Computed values

## lanthanum orthoarsenate (I4$_{1}$/amd)
r2SCAN meta-GGA results
density ρ: 5.13 g/cm3
cohesive energy per atom: 5.62 eV/atom

## SrMn4Sb5 (P-6m2)
r2SCAN meta-GGA results
remark: the magnetic order is undecided
largest atomic magnetic moment: 3.99 Bohr magnetons
net magnetization: 0.71 T
abs((N_↑ − N_↓)/(N_↑ + N_↓)) at E$_{F}$: 31 %
magnetic energy difference ΔE = E$_{other}$ − E$_{FM}$ (lowest-energy other order): 4 meV per magnetic atom

## Ag2PdBr6 (R-3)
HSEsol results
magnetization M: 0.00 μB/atom

## HfRe$_{2}$BC (Cmcm)
DFT (PBE) results
density ρ: 15.09 g/cm3
ΔE vs. competing phases: 200 meV/atom
cohesive energy per atom: 7.56 eV/atom
electronic DOS g(E$_{F}$): 0.54 per eV per atom

## U$_{2}$W$_{2}$C$_{3}$ (C2/m)
r2SCAN meta-GGA results
formation enthalpy: -0.20 eV/atom

## sodium tetraselenophosphate (P-42$_{1}$c)
r2SCAN meta-GGA results
magnetization M: 0.00 μB/atom

## sodium aluminum tetrafluoride (Cmcm)
r²SCAN+rVV10 results
formation enthalpy: -3.64 eV/atom

## LiAuF$_{2}$ (P6$_{3}$/mmc)
r2SCAN meta-GGA results
density ρ: 8.42 g/cm3
cohesive energy per atom: 3.68 eV/atom

## caesium tellurate (Pnma)
r²SCAN+rVV10 results
average volume per atom: 22.9 Å3/atom

## copper(II) oxysulfate (Fddd)
r2SCAN meta-GGA results
density ρ: 4.47 g/cm3
cohesive energy per atom: 4.18 eV/atom
lab value: Cu2O(SO4) (dolerophanite, C2/m): density 4.171 g/cm³ (298 K, X-ray diffraction)

## KMnCl3 (Pnma)
HSE06 hybrid DFT results
HSE06-calculated average altermagnetic (AM) splitting of opposite-spin bands: 0.001 eV

## sodium manganese(III) oxide (P4/mmm)
r²SCAN+U results
formation enthalpy: -1.80 eV/atom

## KTaWO6 (R3), no spin
r2SCAN meta-GGA results
average volume per atom: 16.8 Å3/atom

## Na$_{2}$Mn$_{3}$Cl$_{8}$ (C2/m)
r2SCAN meta-GGA results
formation enthalpy: -1.72 eV/atom

## HfRhIr (Pnma)
r2SCAN meta-GGA results
density ρ: 16.47 g/cm3
ΔE vs. competing phases: 69 meV/atom
cohesive energy per atom: 7.15 eV/atom
electronic DOS g(E$_{F}$): 0.63 per eV per atom

## LiSrC$_{2}$N (P1)
r2SCAN meta-GGA results
calculated band gap E$_{g}$: 2.82 eV